compound & space group & system & functional & remark & formation energy [eV per atom] & experiment \\
\hline
cubic La$_2$TiGaS$_6$ & No. 225 & - & DFT (PBE) & - & -1.31 & - \\
orthorhombic AgMn$_3$F$_7$ & No. 74 & - & PBE+U & - & -2.59 & - \\
In2SbAlAs4 & P3m1 & - & DFT (PBE) & doubtful: it includes the strain energy of another functional's geometry & -0.09 & - \\
cubic LaAlO$_3$ & No. 221 & - & r2SCAN meta-GGA & - & -3.68 & La2Al2O6 (R-3c): formation enthalpy -3588 kJ/mol (298 K) \\
MgCuO2 & #8 & - & r2SCAN meta-GGA & doubtful: it includes the strain energy of another functional's geometry & -1.64 & - \\
orthorhombic NbTa$_3$Si$_4$ & No. 47 & - & SCAN & doubtful: it includes the strain energy of another functional's geometry & -0.22 & - \\
trigonal Hf$_2$TiSe$_6$ & No. 164 & - & r2SCAN meta-GGA & doubtful: it includes the strain energy of another functional's geometry & -1.45 & - \\
orthorhombic In$_2$SeS & No. 31 & - & PET-MAD-S 1.6 (machine-learned potential) & doubtful: it relaxed to a cell whose proportions differ from the given one's by over 8% & -0.68 & - \\
trigonal NbCo$_2$ & No. 164 & - & DFT (PBEsol) & - & 0.24 & NbCo2 (Fd-3m): formation enthalpy -13.7 kcal/mol (298 K) \\
trigonal HfSiC$_2$ & No. 156 & 38% unlike-species pairs, P3m1 ordering & MACE-MPA-0 (machine-learned potential) & - & -0.02 & - \\
orthorhombic LiSbWO$_6$ & No. 74 & - & r2SCAN meta-GGA & - & -1.95 & - \\
tetragonal MgCo$_3$Cr$_8$O$_{16}$ & No. 115 & - & PBE+U & - & -2.26 & - \\
triclinic CuWO$_4$ & No. 2 & - & r2SCAN meta-GGA & - & -1.80 & formation enthalpy -1105 kJ/mol (298 K) \\
Zr3TiN4 & Pm-3m & - & DFT (PBE) & doubtful & -1.70 & - \\
cubic SnPbS$_2$ & No. 227 & - & MACE-MPA-0 (machine-learned potential) & - & -0.47 & - \\
orthorhombic Ta$_3$SbO$_{10}$ & No. 25 & - & DFT (PBE) & doubtful: it includes the strain energy of another functional's geometry & -2.40 & - \\
tetragonal MoCuCo$_2$ & No. 123 & - & DFT (PBEsol) & - & 0.16 & - \\
YMn6Ga6 & #71 & - & DFT (PBE) & - & -0.20 & - \\
monoclinic In$_4$Al$_4$N$_5$P$_3$ & No. 6 & - & DFT (PBEsol) & doubtful: it includes the strain energy of another functional's geometry & -0.38 & - \\
In2Al3NAs4 & R3m & - & DFT (PBE) & - & -0.24 & - \\
rhombohedral FeNi$_3$S$_8$ & No. 148 & - & DFT (PBEsol) & - & -0.45 & - \\
hexagonal MoReSe$_4$ & No. 187 & - & rVV10 & - & -0.30 & - \\
orthorhombic SrPbY$_4$O$_8$ & No. 38 & - & r2SCAN meta-GGA & doubtful: it includes the strain energy of another functional's geometry & -3.31 & - \\
hexagonal InGaBiI & No. 186 & - & SevenNet-l3i5 (machine-learned potential) & doubtful: it includes the strain energy of another functional's geometry & -0.02 & - \\